First-principles data

PBEsol gives ZrTi3Si3Ge [Pm, no. 6] an enthalpy of formation of -0.8 eV/atom. PBEsol predicts that InSnTe2 [P4/mmm, no. 123] has an enthalpy of formation of -0.3 eV/atom. PBEsol gives Li3Fe3PdO8 [R-3m, no. 166] an enthalpy of formation of -1.3 eV/atom. PBE+U predicts that NaBe3NiF9 [P-6c2, no. 188] has an enthalpy of formation of -3.2 eV/atom.